Simulation summary

r²SCAN gives the (100) surface of Ti3B4 (Immm) (4.5 Å film) an average nearest-neighbor distance of 1.979 Å, a distance between the top and bottom atomic planes of the slab of 3.110 Å and a minimum interatomic distance of 1.709 Å.
PBEsol predicts that the (001) facet of MgZrRh (Pnma, no. 62) (16.3 Å film) has a work function of 3.6 eV.
r2SCAN+rVV10 predicts that Sn2TiSe6 (P-31m) has an electronic DOS in a window of about ±0.4 eV centered on the Fermi energy of 0.380 states/eV per atom.
r2SCAN+D3(BJ) predicts that a neutral Cl vacancy in InSbCl6 (P312) (24-atom cell) has a mean outward NN displacement Δr around the defect of -0.163 Å and a displacement d_max of the most displaced host atom of 0.352 Å.
r²SCAN predicts that CsRb3Mg4P4 (I4mm, no. 107) has a reciprocal of the direction-averaged inverse hole effective mass of 0.789 m0 and an E_mix (ref. CsMgP and RbMgP, both P4/nmm) of 3.748 meV per atom.
r²SCAN gives a neutral missing Si atom (Va_Si) in Ta2VC2Si (I4mm, no. 107) (30-atom cell) an electronic DOS in a window of about ±0.4 eV centered on the Fermi energy of 0.371 states/eV per atom.
r2SCAN+SOC predicts that ZrTa7C4 (P3m1, no. 156) has an electronic DOS in a window of about ±0.4 eV centered on the Fermi energy of 0.354 states/eV per atom.
r²SCAN predicts that a F dopant on an O site (F_O) (4-fold site) in Ba2LaSbO6 (C2/m, no. 12) (1 in 24) has a calculated widest gap in the density of states around EF of 3.013 eV and a calculated HOMO-LUMO energy gap ΔEHL of 0.000 eV.
PBEsol gives La2CoCuO6 (R-3, no. 148) a lowest zone-center optical phonon frequency (negative if imaginary) of 82.24 1/cm.
r²SCAN predicts that a Cu dopant on a Ni site (Cu_Ni) (next to 8 Ni and 5 Si) in IrNi3Si2 (Pmc21, no. 26) (1 in 12) has a lattice parameter a of 3.648 Å, a b of 6.907 Å, a lattice constant c of 5.543 Å, a mean distance between the dopant and its 13 nearest neighbours of 2.650 Å and a change in cell volume per atom of 0.688 %.
r²SCAN gives an Ag dopant on a Mg site (Ag_Mg) (site 4 of 7) in Mg14YSn (Amm2, no. 38) (1 in 42) an electronic DOS in a window of about ±0.4 eV centered on the Fermi energy of 0.430 states/eV per atom.
r²SCAN predicts that a neutral I vacancy (6-fold site) in Ba4BiI5 (Immm) (30-atom cell, from the pure elements) has a defect formation enthalpy ΔHf of 3.8 eV.
PBEsol predicts that Hf3PtCu2Zn3 (P31m, no. 157) has an electronic DOS in a window of about ±0.4 eV centered on the Fermi energy of 0.702 states/eV per atom.
PBEsol+DMFT predicts that K2RuOsO2Cl8 (P-1) has a maximum dynamically screened moment of a d shell in the paramagnetic state of 1.267 μ_B and a maximum short-time (τ = 0) d-shell moment of 1.908 μ_B.
MACE-MPA-0 (machine-learned potential) predicts that ZnCd7S2Se4Te2 (Imm2, no. 44) has a B0 of 40 GPa.
LDA (VWN) predicts that a two-dimensional structure of BiTe2 (C2/m, no. 12) (3 layers) has a calculated energy band gap of 0.4 eV.
r²SCAN predicts that a neutral missing Ge atom (v_Ge) in NaInGe (F-43m, no. 216) (24-atom cell) has a mean outward NN displacement Δr around the defect of -0.121 Å and a displacement d_max of the most displaced host atom of 0.467 Å.
rev-vdW-DF2 gives a two-dimensional structure of W2SeTe3 (P2/m, no. 10) (4 layers) an electron effective mass of 0.50 m0.
HSE06 gives a La dopant on a Ba site (La_Ba) in Ba2RuN2 (I4/mmm, no. 139) (1 in 10) a substitution energy of -0.7 eV.
r²SCAN predicts that an As dopant on a Sn site (As_Sn) (site 5 of 7) in Sn7Ge6Si3 (P3m1, no. 156) (1 in 21) has an electronic DOS in a window of about ±0.4 eV centered on the Fermi energy of 0.184 states/eV per atom.
HSE06 gives the (110) facet of AuSb (Fm-3m, no. 225) (4.0 Å film) a work function of 4.3 eV.
r²SCAN gives a neutral missing Bi atom (v_Bi) in MgIn2Bi (P4/mmm, no. 123) (32-atom cell, from the pure elements) a defect formation enthalpy ΔHf of 0.9 eV.
PBEsol gives a Sc dopant on a Fe site (Sc_Fe) (next to 8 Fe) in D03 Fe3Ga (Fm-3m, no. 225) (1 in 24) an electronic DOS in a window of about ±0.4 eV centered on the Fermi energy of 1.048 states/eV per atom, a spin polarization around the Fermi energy of -22.70 %, a total magnetic moment per cell of 42.03 μ_B and a maximum site-projected spin moment of 2.413 μ_B.
r²SCAN gives barium holmium tantalate (Ba2HoTaO6) (I4/m, no. 87) a maximum site-projected spin moment of 3.881 μ_B.
PET-OMat-S (machine-learned potential) gives Zr3Pt4Si4 (Immm) a B0 of 181 GPa.
PET-OMat-S (machine-learned potential) gives the (100) surface of Na3CrO4 (I-42m) (5.0 Å film) a surface energy per unit area of 0.6 J/m^2.
LDA gives TiTaNb2N4 (P4mm, no. 99) an electronic DOS in a window of about ±0.4 eV centered on the Fermi energy of 0.437 states/eV per atom.
vdW-DF3-opt2 gives the (100) facet of NbMo (P4/nmm, no. 129) (4.5 Å film) a work function of 4.6 eV.
PBEsol gives a neutral missing As atom (v_As) (site 1 of 6) in Ga4PAs3 (P3m1, no. 156) (48-atom cell) (remark: doubtful) a total magnetic moment per cell of 0.249 μ_B and a maximum site-projected spin moment of 0.026 μ_B.
PBEsol gives the (110) facet of La5Ga2 (Ibam, no. 72) (14.0 Å film) an electronic DOS in a window of about ±0.2 eV centered on the Fermi energy of 1.211 states/eV per atom.
r2SCAN+D3(BJ) gives a Sb dopant on a Se site (Sb_Se) in P2Se (P21/m, no. 11) (1 in 8) a calculated HOMO-LUMO energy gap ΔEHL of 0.000 eV.
HSE06 predicts that the (010) surface of Ga3NPAs (Imm2) (5.5 Å film) has a surface energy per unit area of 0.8 J/m^2.